DFT results

With PBEsol, we obtain for CaLaRuCu (space group Amm2) a formation energy from the elements of -0.1 eV atom⁻¹.
With r²SCAN, we obtain for orthorhombic Mg2Cu3In (space group #65) a formation energy from the elements of -0.1 eV atom⁻¹.
Calculations on tetragonal CuNiBi2In8 (space group #139) with r²SCAN yield a formation energy from the elements of 0.0 eV atom⁻¹.
With r²SCAN+SOC, we obtain for orthorhombic ZrTiC2 (space group #59) a formation energy from the elements of -1.0 eV atom⁻¹.
With HSE06, we obtain for cubic NbMo (space group #221) (remark: doubtful: it includes the strain energy of another functional's geometry) a formation energy from the elements of -0.1 eV atom⁻¹.
With LDA, we obtain for NbVCu2Ge4 (space group P4mm) (remark: doubtful: it includes the strain energy of another functional's geometry) a formation energy from the elements of -0.3 eV atom⁻¹.
With PBEsol, we obtain for orthorhombic Zr2Co2Sn (space group #65) a formation energy from the elements of -0.5 eV atom⁻¹.
Calculations on Al5N2PAs2 (space group R3m) with PET-OMAD-S+D3(BJ) (machine-learned potential) yield a formation energy from the elements of -0.5 eV atom⁻¹.
Calculations on monoclinic Al2B4AsP5 (space group #8) with PET-OMat-S (machine-learned potential) yield a formation energy from the elements of -0.2 eV atom⁻¹.
Calculations on trigonal RbLiHgF6 (space group #149) with PET-MAD-S 1.6 (machine-learned potential) yield a formation energy from the elements of -2.0 eV atom⁻¹.
Calculations on monoclinic CaPt3ZnAl (space group #10) with vdW-DF yield a formation energy from the elements of -0.9 eV atom⁻¹.
With r²SCAN+SOC, we obtain for monoclinic Au3Sn6BiSb2 (space group #12) (remark: doubtful: it includes the strain energy of another functional's geometry) a formation energy from the elements of 0.0 eV atom⁻¹.